Calculations on NbMo₂WSe₈ in Pmm2 (+1.5% biaxial strain in the (010) plane) with LDA yield a density of states N(E) averaged over approximately E_F ± 0.4 eV of 0.335 states/eV per atom.

Calculations on Zr₁₀AlPb₆Sn in P3̄1m with r²SCAN yield a density of states N(E) averaged over approximately E_F ± 0.4 eV of 0.571 states/eV per atom.

With GGA-PBE, we obtain for TiTaC2 in Fd-3m a density of states N(E) averaged over approximately E_F ± 0.4 eV of 0.291 states/eV per atom.

Calculations on WFe in Cmmm with r²SCAN yield a density of states N(E) averaged over approximately E_F ± 0.4 eV of 0.647 states/eV per atom and a maximum atom-resolved spin moment of 2.405 Bohr magnetons.

With GGA-PBEsol, we obtain for SnSi5C3Ge3 in P3m1 (remark: doubtful) a density of states N(E) averaged over approximately E_F ± 0.4 eV of 0.277 states/eV per atom.

Calculations on HgFe₂S₄ in Fd3̄m with r²SCAN yield a density of states N(E) averaged over approximately E_F ± 0.4 eV of 0.607 states/eV per atom, a degree of spin polarisation around E_F of -93.32 % and a maximum atom-resolved spin moment of 1.048 Bohr magnetons.

With r²SCAN, we obtain for arsenopyrite-type CoSb₂ (+2.4% uniaxial strain along [100]) a density of states N(E) averaged over approximately E_F ± 0.4 eV of 0.235 states/eV per atom, an E(ε) − E(0) of 5.791 meV atom⁻¹ and an applied uniaxial stress (σ > 0 for tension) of 4.140 GPa.

Calculations on Fe3Mn6GeSi2 in P-3m1 with GGA-PBEsol (remark: doubtful) yield a density of states N(E) averaged over approximately E_F ± 0.4 eV of 0.977 states/eV per atom.

With PBE+D3(BJ), we obtain for TaWSSe₃ in Pm (-1.5% uniaxial strain along [100]) a density of states N(E) averaged over approximately E_F ± 0.4 eV of 0.360 states/eV per atom, an E(ε) − E(0) of 2.483 meV atom⁻¹ and an applied uniaxial stress (σ > 0 for tension) of -2.559 GPa.

With r2SCAN+D3(BJ), we obtain for WMo₂VS₈ in Pm a density of states N(E) averaged over approximately E_F ± 0.4 eV of 0.386 states/eV per atom.

With SCAN, we obtain for Hf3WO8 in P-4m2 a density of states N(E) averaged over approximately E_F ± 0.4 eV of 0.304 states/eV per atom.

With GGA-PBE, we obtain for Ti₄Ni₄GeSi₃ in Pm (at 12 GPa) a density of states N(E) averaged over approximately E_F ± 0.4 eV of 0.484 states/eV per atom.

With optB88-vdW, we obtain for CsW₂N₆ in Fd3̄m (at 10 GPa) a density of states N(E) averaged over approximately E_F ± 0.4 eV of 0.933 states/eV per atom.

With GGA-PBE, we obtain for Mg₁₄AlSb in P6̄m2 (-2.4% biaxial strain in the (10-10) plane) (remark: doubtful) a density of states N(E) averaged over approximately E_F ± 0.4 eV of 0.381 states/eV per atom and an E(ε) − E(0) of 5.860 meV atom⁻¹.

With LDA, we obtain for Co₂Ni₃Si₁₀ in R3̄m (+1.5% uniaxial strain along [0001], other dimensions held) a density of states N(E) averaged over approximately E_F ± 0.4 eV of 0.190 states/eV per atom.

With r²SCAN, we obtain for Hf3NbO8 in Amm2 (+2.25% biaxial strain in the (001) plane, other dimensions held) (remark: doubtful) a density of states N(E) averaged over approximately E_F ± 0.4 eV of 0.293 states/eV per atom.

With r²SCAN, we obtain for Ti2NbN3 in C2/m (+3.6% shear strain between [010] and [100]) a density of states N(E) averaged over approximately E_F ± 0.4 eV of 0.408 states/eV per atom.

With LDA, we obtain for CoNiSi₄ in C2/m a density of states N(E) averaged over approximately E_F ± 0.4 eV of 0.199 states/eV per atom.

Calculations on Sr3Nb2TiO9 in P-3m1 with WC yield a density of states N(E) averaged over approximately E_F ± 0.4 eV of 0.218 states/eV per atom.

With rVV10, we obtain for TiFeTe₄ in P2/m a density of states N(E) averaged over approximately E_F ± 0.4 eV of 0.782 states/eV per atom and a maximum atom-resolved spin moment of 1.644 Bohr magnetons.

With rev-vdW-DF2, we obtain for TaV₂ReS₈ in P2/m (on the lattice of TaW2ReS8) a density of states N(E) averaged over approximately E_F ± 0.4 eV of 0.579 states/eV per atom.

With optB88-vdW, we obtain for HfTaNbC3 in P-3m1 (P-3m1 order with 33% unlike pairs) a density of states N(E) averaged over approximately E_F ± 0.4 eV of 0.312 states/eV per atom.

With WC, we obtain for PdNiSi2 in P21/m (+1.5% biaxial strain in the (001) plane) a density of states N(E) averaged over approximately E_F ± 0.4 eV of 0.294 states/eV per atom.

With r2SCAN+rVV10, we obtain for Ir₂B₃C in Pmn2₁ a density of states N(E) averaged over approximately E_F ± 0.4 eV of 0.322 states/eV per atom.